Calculated properties

HSE06 gives Ti5Pt3 (Im-3m) a calculated E_gap of 0.00 eV.
HSE06+D3 predicts that ZrSSe (P21/m) (-1.5% biaxial strain in the (100) plane) has a calculated E_gap of 1.10 eV. In experiments on ZrSSe (P-3m1), the band gap is 1.46 eV (single crystal, n-type, approximate).